Simulation summary

According to DFT-PBEsol, MnRhCoGe (F-43m) has a lowest optical-branch frequency at the BZ center (negative for an imaginary mode) of 205.3 cm-1.
According to PBEsol+DMFT, TaTiVZrS8 (P2/m) has a highest long-lived on-site d-electron moment in the paramagnetic (PM) phase of 1.733 Bohr magnetons, a largest instantaneous d-shell magnetic moment of 2.287 Bohr magnetons and a quasiparticle mass enhancement of 3.033.